DFT results

Within ωB97M-V//ωB97X-D3(BJ), gaseous VCl3(NiPr2)⁺ (singlet, cation of: trichloro(diisopropylamido)vanadium) (remark: the ion is at best metastable) is found to have an electronic energy of the triplet relative to the singlet of 0.42 eV.